Computed values

chalcopyrite CuAlSe2 (I-42d), interstitial Cu
functional: r²SCAN with HSE06 band edges
(0/+) level relative to the valence band maximum: 1.96 eV
(0/+) level's depth below the conduction band minimum: 0.32 eV
(-/0) level relative to the valence band maximum: 1.98 eV
(-/0) level's depth below the conduction band minimum: 0.30 eV

CdZnSe2 (Cm), Se on Zn's site, site 2a at 0.75 0 0.24
functional: DD-RSH-CAM
remark: further charges may be stable
(+/2+) level relative to the valence band maximum: 0.34 eV
(+/2+) level's depth below the conduction band minimum: 2.05 eV
(0/+) level relative to the valence band maximum: 0.78 eV
(0/+) level's depth below the conduction band minimum: 1.61 eV
(2-/0) level relative to the valence band maximum: 1.96 eV
(2-/0) level's depth below the conduction band minimum: 0.43 eV

cubic GeMg$_{2}$, Li$_\text{Mg}$
functional: HSE06
(-/0) level relative to the valence band maximum: 0.02 eV
(-/0) level's depth below the conduction band minimum: 0.49 eV

AsP$_{3}$Sn$_{2}$Zn$_{2}$ (C2), V$_\text{Zn}$
functional: r²SCAN with HSE06 band edges
(+/2+) level relative to the valence band maximum: 0.39 eV
(+/2+) level's depth below the conduction band minimum: 1.01 eV

3C-CSi, Gd$_\text{C}$
functional: r²SCAN with HSE06 band edges
remark: further charges may be stable; 4f levels left out
(2+/3+) level relative to the valence band maximum: 1.12 eV
(2+/3+) level's depth below the conduction band minimum: 1.11 eV
(+/2+) level relative to the valence band maximum: 1.74 eV
(+/2+) level's depth below the conduction band minimum: 0.49 eV
(0/+) level relative to the valence band maximum: 1.91 eV
(0/+) level's depth below the conduction band minimum: 0.32 eV

HfZrO4 (Pc), Ta on Hf's site next to interstitial H, an ordered alloy
functional: HSE06
(0/2+) level relative to the valence band maximum: 3.77 eV
(0/2+) level's depth below the conduction band minimum: 1.81 eV
(-/0) level relative to the valence band maximum: 4.75 eV
(-/0) level's depth below the conduction band minimum: 0.83 eV
(2-/-) level relative to the valence band maximum: 4.91 eV
(2-/-) level's depth below the conduction band minimum: 0.68 eV

β-Ga$_{2}$O$_{3}$ (C2/m), Zn$_\text{Ga}$–Mg$_\text{Ga}$ center
functional: r²SCAN
(-/0) level relative to the valence band maximum: 0.34 eV
(2-/-) level relative to the valence band maximum: 0.91 eV

Mg3WN4 (Pmn21), W on Mg's site, site 4b at 0.25 0.33 0.5
functional: HSE06
(0/+) level relative to the valence band maximum: 3.24 eV
(0/+) level's depth below the conduction band minimum: 1.58 eV
(-/0) level relative to the valence band maximum: 4.17 eV
(-/0) level's depth below the conduction band minimum: 0.66 eV
(2-/-) level relative to the valence band maximum: 4.28 eV
(2-/-) level's depth below the conduction band minimum: 0.55 eV

Cu2CdGeTe2Se2 (Fmm2), Ge vacancy
functional: r²SCAN+rVV10 with HSE06 band edges
(3-/2-) level relative to the valence band maximum: 0.53 eV
(3-/2-) level's depth below the conduction band minimum: 0.08 eV

AgBaSb (P6$_{3}$/mmc), Sr$_\text{Ag}$
functional: r²SCAN+rVV10 with HSE06 band edges
(0/+) level relative to the valence band maximum: 0.46 eV
(0/+) level's depth below the conduction band minimum: 0.05 eV

BaH$_{2}$O$_{10}$V$_{2}$Zn$_{3}$ (R$\bar{3}$m), antisite vanadium on the zinc sublattice
functional: HSE06
remark: By its imaginary polar vibration the perfect crystal would distort at 0 K, and these numbers are for the undistorted form
(2+/3+) level relative to the valence band maximum: 0.95 eV
(2+/3+) level's depth below the conduction band minimum: 3.71 eV
(+/2+) level relative to the valence band maximum: 1.62 eV
(+/2+) level's depth below the conduction band minimum: 3.03 eV
(0/+) level relative to the valence band maximum: 3.59 eV
(0/+) level's depth below the conduction band minimum: 1.07 eV

NaCl-type BaO, Cl$_\text{O}$
functional: r²SCAN with HSE06 band edges
(0/+) level relative to the valence band maximum: 3.32 eV
(0/+) level's depth below the conduction band minimum: 0.00 eV

AgLaOTe (P4/nmm), N$_\text{O}$
functional: r²SCAN with HSE06 band edges
(-/0) level relative to the valence band maximum: 0.03 eV
(-/0) level's depth below the conduction band minimum: 2.37 eV

CdP$_{2}$ (I4$_{1}$22), V$_\text{P}$
functional: DD-RSH-CAM
remark: further charges may be stable
(-/+) level relative to the valence band maximum: 1.37 eV
(-/+) level's depth below the conduction band minimum: 0.08 eV

BBiO$_{3}$ (P2$_{1}$/c), Pb$_\text{Bi}$
functional: DD-RSH-CAM
(-/+) level relative to the valence band maximum: 1.43 eV
(-/+) level's depth below the conduction band minimum: 3.95 eV

Ca$_{2}$FN (Fd$\bar{3}$m), N$_\text{F}$
functional: HSE06
remark: further charges may be stable
(2-/-) level relative to the valence band maximum: 1.17 eV
(2-/-) level's depth below the conduction band minimum: 1.82 eV

BaO$_{21}$V$_{8}$ (P$\bar{1}$), vanadium interstitial
functional: r²SCAN with HSE06 band edges
remark: further charges may be stable
(4+/5+) level relative to the valence band maximum: 1.88 eV
(4+/5+) level's depth below the conduction band minimum: 0.53 eV

BLi$_{3}$S$_{3}$ (Pnma), Be$_\text{B}$
functional: HSE06
(-/+) level relative to the valence band maximum: 0.92 eV
(-/+) level's depth below the conduction band minimum: 3.21 eV

RbIn5S8 (C2/m), S on In's site, site 4i at 0.21 0 0.84
functional: HSE06
(-/+) level relative to the valence band maximum: 1.50 eV
(-/+) level's depth below the conduction band minimum: 0.83 eV

Ba$_{5}$SSe$_{4}$ (Immm), H$_\text{i}$
functional: DD-RSH-CAM
(-/+) level relative to the valence band maximum: 2.37 eV
(-/+) level's depth below the conduction band minimum: 1.12 eV

BaO$_{9}$Te$_{4}$ (C2/c), Te$_\text{i}$
functional: HSE06
remark: further charges may be stable
(2+/4+) level relative to the valence band maximum: 1.17 eV
(2+/4+) level's depth below the conduction band minimum: 3.13 eV
(0/2+) level relative to the valence band maximum: 1.82 eV
(0/2+) level's depth below the conduction band minimum: 2.48 eV
(2-/0) level relative to the valence band maximum: 2.84 eV
(2-/0) level's depth below the conduction band minimum: 1.46 eV

In$_{6}$O$_{12}$Te (R$\bar{3}$), V$_\text{Te}$
functional: HSE06
remark: further charges may be stable
(2-/-) level relative to the valence band maximum: 2.49 eV
(2-/-) level's depth below the conduction band minimum: 0.38 eV

α-quartz O$_{2}$Si (P3$_{2}$21), Zr$_\text{Si}$
functional: r²SCAN
(-/0) level relative to the valence band maximum: 6.55 eV

CdInSbTe (R3m), V$_\text{In}$
functional: r²SCAN+rVV10 with HSE06 band edges
(3-/2-) level relative to the valence band maximum: 0.65 eV
(3-/2-) level's depth below the conduction band minimum: 0.16 eV

wolframite-type MgMoO4 (P2/c), Co on Mg's site
functional: DD-RSH-CAM
remark: further charges may be stable
(+/3+) level relative to the valence band maximum: 0.55 eV
(+/3+) level's depth below the conduction band minimum: 4.50 eV
(0/+) level relative to the valence band maximum: 2.11 eV
(0/+) level's depth below the conduction band minimum: 2.94 eV

In$_{2}$O$_{5}$Sn (Cmcm), In$_\text{Sn}$
functional: r²SCAN with HSE06 band edges
(+/2+) level relative to the valence band maximum: 0.48 eV
(+/2+) level's depth below the conduction band minimum: 2.44 eV
(-/0) level relative to the valence band maximum: 1.27 eV
(-/0) level's depth below the conduction band minimum: 1.65 eV

monoclinic O$_{2}$Zr, Si$_\text{Zr}$–C$_\text{O}$ center
functional: PBE0
(3+/4+) level relative to the valence band maximum: 3.16 eV
(2+/3+) level relative to the valence band maximum: 3.20 eV
(2-/2+) level relative to the valence band maximum: 3.83 eV

CdSe$_{4}$Zn$_{3}$ (P$\bar{4}$m2), V$_\text{Cd}$
functional: r²SCAN+rVV10 with HSE06 band edges
(2-/-) level relative to the valence band maximum: 0.91 eV
(2-/-) level's depth below the conduction band minimum: 1.20 eV

half-Heusler TiPtGe (F-43m), interstitial H
functional: r²SCAN with HSE06 band edges
(-/+) level relative to the valence band maximum: 0.97 eV
(-/+) level's depth below the conduction band minimum: 0.65 eV

P$_{4}$RuSi$_{4}$ (P1), Se$_\text{P}$, crystallographic site 1a located at 0.34, 0.23, 0.76
functional: r²SCAN with HSE06 band edges
(-/+) level relative to the valence band maximum: 1.94 eV
(-/+) level's depth below the conduction band minimum: 0.31 eV

KLi$_{4}$NbO$_{5}$ (P$\bar{1}$), Nb$_\text{Li}$, on the 2i (0.39, 0.66, 0.11) site
functional: HSE06
(3+/4+) level relative to the valence band maximum: 2.94 eV
(3+/4+) level's depth below the conduction band minimum: 2.66 eV
(2+/3+) level relative to the valence band maximum: 3.40 eV
(2+/3+) level's depth below the conduction band minimum: 2.19 eV
(+/2+) level relative to the valence band maximum: 3.46 eV
(+/2+) level's depth below the conduction band minimum: 2.14 eV

C$_{10}$H$_{14}$N$_{8}$O$_{4}$S$_{2}$ (P2$_{1}$/c), V$_\text{H}$, Wyckoff position 4e at (0.43, 0.11, 0.42)
functional: HSE06
(0/+) level relative to the valence band maximum: 0.51 eV
(0/+) level's depth below the conduction band minimum: 4.48 eV
(-/0) level relative to the valence band maximum: 2.72 eV
(-/0) level's depth below the conduction band minimum: 2.27 eV